Calculated properties

- CeBaO2I (space group Cmcm, no. 63): r²SCAN+U nearest-neighbour Ce–O distance 2.29 Å, nearest-neighbour Ba–O distance 2.61 Å, nearest-neighbour Ba–I distance 3.75 Å
- C2H6AuO2PS2 (space group P-1, no. 2): r²SCAN+rVV10 me* along c 0.27 m0, electron effective mass at 22° from [110] 15 m0, electron effective mass at 15° from [1−10] 30 m0
- Mg6RhAg5 (space group Immm): r2SCAN second-order elastic constant C44 54.8 GPa, second-order elastic constant C55 12.2 GPa, second-order elastic constant C66 55.2 GPa
- InCuMgY (space group F-43m, no. 216): r2SCAN calculated energy band gap 0.0 eV
- Li6Po2Se (space group I4/mmm, no. 139): r2SCAN mean atoms-in-molecules (AIM) basin volume for Li 4.1 Å3, mean atoms-in-molecules (AIM) basin volume for Po 63.4 Å3, mean atoms-in-molecules (AIM) basin volume for Se 51.9 Å3
- Pt5Ni6Fe (space group Immm, no. 71): r2SCAN net magnetization 0.76 T, spin polarization at the Fermi level -64 %
- ordered CsAlGe0.5Si0.5 (space group P4mm, no. 99): r2SCAN free-carrier plasma energy without interband screening 2.08 eV, unscreened plasma energy (minimum over polarisation directions) 0.24 eV, lowest volume plasmon energy Ep 0.63 eV, spectral width of the transmission window above the plasmon 0.01 eV, total solar absorptance of an opaque surface 63 %, T_vis of a 10 nm film 36 %
- HoDy2Rb3O6 (space group C2/m, no. 12): r2SCAN heat of formation -3.0 eV atom⁻¹